First-principles data

Crystal  Symmetry  Method  ΔE<sub>mix</sub> vs. P-3m1 SnSe<sub>2</sub> and P-3m1 HfSe<sub>2</sub> [meV/atom]
HfSn<sub>3</sub>Se<sub>8</sub>  P-3m1  optB88-vdW  43.25